Computed values

formula  symmetry  system  functional  remark  result
monoclinic HfO2  P21/c  S on O's site next to interstitial Cu, charge +2, spin 1/2, on the O site with 3 Hf at a mean 2.08 Å, about C1 symmetry, nucleus: S with 1 Cu at 2.25 Å and 3 Hf at 2.40 to 2.49 Å, part of the defect, 2.25 Å from the atom with the most spin  PBEsol on HSE06 geometries  the isotropic part lacks core polarization  isotropic ³³S hyperfine constant 5.62 MHz; b(³³S) [A∥ = a + 2b] 18.6 MHz
a 4-atom Zn cluster on α-cristobalite SiO2(101) with 2.4 OSiMe3 and 2.4 OH per nm²  -  lowest form found, unreacted with the surface  r2SCAN+rVV10  this method missed its lab check; an atom lies within the surface; may include a change of the surface itself; includes the cost of raising sunken adatoms to the surface  energy to remove one atom from the cluster as an isolated adatom 0.58 eV
fluorinated monoclinic HfO2(-111), with 18.3 F per nm²  -  reaction HfH2* + F* + SiH4(g) → HfH3* + SiH3F(g) at a top Hf atom (originally bonded to 6 F; already out on the surface, 6.3 Å from its lattice site), in a rebuilt form of the surface, 1.31 nm² cell  RPBE//r2SCAN+rVV10  not checked against measurements; includes a rearrangement of the surface; the surface has many rebuilt forms, and lower ones may exist; the surface is metastable, as it has a lower form  energy of reaction for ligand uptake 0.38 eV
alpha-Al2O3  R-3c  La on Al's site next to interstitial H, charge 0, spin 1/2, about C1 symmetry, nucleus: La with 9 O at 2.14 to 2.89 Å and 1 H at 2.82 Å, part of the defect, 2.82 Å from the atom with the most spin  r2SCAN on HSE06 geometries  this charge is never the stable one; the isotropic part lacks core polarization  isotropic HFCC for lanthanum-139 -13.8 MHz; lanthanum-139 axial hyperfine parameter b (with A∥ = a + 2b) -0.92 MHz